At the WC level, a thin film exposing the (11-20) face of ZrB$_2$ (~8 Å thick, outermost Zr replaced by Hf) shows a D(E) averaged from about 0.2 eV below to about 0.2 eV above E$_F$ of 0.441 states/eV per atom.

According to vdW-DF-cx, In substituting for Sn in NbSn2S6 [P-3m1] (25% In) has a D(E) averaged from about 0.4 eV below to about 0.4 eV above E$_F$ of 0.393 states/eV per atom.

According to PBE, ZrMoTi$_6$S$_{16}$ [Immm] has an atomic volume of 20 Å^3/atom.

At the HSE06@PBE level, the (100) surface plane of t-ZrO$_2$ (film thickness 9.0 Å) shows a calculated E$_{gap}$ of 4.9 eV. In experiments on bulk ZrO2 (tetragonal, P42/nmc), the band gap is 5.8 eV.

According to r²SCAN, the neutral V$_\text{Ti}$ defect (next to 4 C and 2 N) in Ti$_3$CN$_2$ [I4/mmm] (30-atom supercell) has a D(E) averaged from about 0.4 eV below to about 0.4 eV above E$_F$ of 0.289 states/eV per atom.

At the PBE+D3(BJ) level, the As$_\text{Se}$ defect (site 2 of 2) in Al$_4$TeSe$_2$S [P3m1] (substitution level 1/8) shows a lattice parameter along the a axis of 3.798 Å, a c of 15.87 Å, a mean distance between the dopant and its 3 nearest neighbours of 2.415 Å and a relative variation of the volume per atom of -1.212 %.

At the PBEsol level, the (100) surface of anti-Ruddlesden-Popper Sr4Sb2O [I4/mmm] (9.9 Å film) shows an average nearest-neighbor distance of 2.814 Å, a slab thickness between the outermost nuclei of 7.828 Å and a closest atom–atom distance of 2.454 Å.

According to PBE, the (100) surface plane of HfPtGe$_2$ [Pmn2$_1$] (film thickness 3.9 Å) (remark: doubtful: the gap is so narrow that the bands may be crossed or inverted) has a calculated lowest direct bandgap of 0.079 eV.

At the r²SCAN level, NbSiC$_2$ [R3m] shows a lowest q = 0 optical phonon frequency ν$_{opt}$ (minus sign if imaginary) of 151.8 cm-1.

According to PBEsol, the neutral V$_\text{Mo}$ defect in cubic perovskite BaMoO$_3$ [Pm-3m] (vs. pure elements, 40 atoms/cell) (remark: doubtful) has an E$_f$ of 2.5 eV.

According to PBE+D2, a free-standing 2D crystal of TiMoSe$_4$ [Pmma] (1 ML) has a D(E) averaged from about 0.2 eV below to about 0.2 eV above E$_F$ of 0.540 states/eV per atom.

According to PBEsol, the (100) surface of WIrO4 [P-421m] (4.6 Å film) has a D(E) averaged from about 0.2 eV below to about 0.2 eV above E$_F$ of 0.785 states/eV per atom.